* Li2MgSiTe4 [I-4]: hybrid DFT (HSE06) cell volume per atom 30.6 A^3/atom
* Sr2ScO3F [P4/nmm]: DFT (PBEsol) harmonic mean of the directional hole effective masses 1.700 mₑ
* V5Nb3 [P4/mmm], on the lattice of V5Mo3: TPSS mean density of states in a window of roughly ±0.2 eV centred on EF 1.520 states/eV per atom
* YRu3Si2 [P6/mmm], +2% biaxial strain parallel to (10-10), zero out-of-plane strain: optB88-vdW (remark: doubtful) mean density of states in a window of roughly ±0.2 eV centred on EF 0.989 states/eV per atom
* Mn2Fe3Co2 [Cm]: DFT (PBEsol) mean density of states in a window of roughly ±0.2 eV centred on EF 1.501 states/eV per atom, spin polarization near EF 12.95 %, highest spin moment of any atom 2.268 Bohr magnetons
* In5GaP3Sb3 [P3m1]: SCAN+rVV10 optical reflectivity at a wavelength of 589 nm 39.37 %, refractive index at 589 nm 4.018, k (589 nm) 1.153, refractive index at 193 nm 0.987, k (193 nm) 2.329
* Mn5In [Cmmm], +2% uniaxial strain along [010]: DFT (PBEsol) mean density of states in a window of roughly ±0.2 eV centred on EF 0.982 states/eV per atom, spin polarization near EF 2.43 %, highest spin moment of any atom 3.120 Bohr magnetons, E_strain 1.950 meV/atom, tension-positive uniaxial stress 2.719 GPa
* BaAl2ZrO6 [P4/mmm], at 5 GPa: HSE06@PBE calculated minimum vertical band gap 4.081 eV
* La5Pb2O12 [C2/m]: SevenNet-0 (machine-learned potential) min. optical phonon freq. at Γ (imag. as negative) 60.14 cm-1
* InAl5P3Sb3 [P3m1], biaxially strained by +0.8% in the (0001) plane: hybrid DFT (HSE06) calculated minimum vertical band gap 0.283 eV
* AgCu7 [P-6m2]: DFT (r2SCAN) cell volume per atom 13.5 A^3/atom
* Ta3Ru2 [R-3m], on the lattice of Mo3Ru2: DFT (PBEsol) mean density of states in a window of roughly ±0.2 eV centred on EF 1.187 states/eV per atom
* Hf3Ti2S5Se5 [Cm], biaxially strained by -2% in the (010) plane: r2SCAN+D3(BJ) unit-cell parameter a 13.42 Å, lattice parameter b 3.632 Å, unit-cell parameter c 13.52 Å, ρ 5.982 g/cm³, mean nearest-neighbour (NN) spacing 2.493 Å, shortest Se nearest-neighbour distance 2.480 Å
* CdHgZn4O6 [P3m1]: B1WC calculated minimum vertical band gap 0.291 eV
* Co4RuNi [P-6m2]: PBEsol+DMFT calculated bandgap energy 0.00 eV
* Sc5MnPd4 [P4/mmm], spins ferromagnetic: DFT (r2SCAN) mean density of states in a window of roughly ±0.4 eV centred on EF 0.760 states/eV per atom, spin polarization near EF -18.27 %
* LiNbIrTl [F-43m], cell parameters taken from LiNbIrAl: DFT (PBEsol) harmonic mean of the directional hole effective masses 0.237 mₑ, GH 83.36 GPa, VRH-averaged elastic modulus E 226.7 GPa, single-crystal elastic constant C11 329.3 GPa, single-crystal elastic constant C12 239.2 GPa
* arsenopyrite-type iridium pernitride, biaxially strained by -2.25% in the (100) plane: hybrid DFT (HSE06) cell volume per atom 8.7 A^3/atom
* MgPbSnTe3 [P3m1]: DFT (LDA) ΔEf -0.47 eV per atom
* Cu2CrSiSe4 [I-42m]: DFT (LDA) mean density of states in a window of roughly ±0.2 eV centred on EF 0.316 states/eV per atom, spin polarization near EF 100 %, highest spin moment of any atom 3.965 Bohr magnetons
* PbBi2O4 [C2/m]: hybrid DFT (HSE06) calculated bandgap energy 2.12 eV
* KNaMnCl6 [P312]: SCAN+rVV10 calculated bandgap energy 1.83 eV
* rhombohedral Sb2Te3 [R-3m], +2.4% shear strain between [11-20] and [1-100]: evGW0@r2SCAN calculated minimum vertical band gap 0.285 eV
* BiSO [I4/mmm]: hybrid DFT (HSE06) calculated minimum vertical band gap 1.730 eV